Calculated properties

crystal; symmetry; theory; valence spin splitting [meV]; conduction spin splitting [meV]
C₁₂H₁₅NO; P2₁; r2SCAN + SOC; 0.00; 0.00
Lu2Mo3O12; P-421m; r2SCAN + SOC; 17; 0.00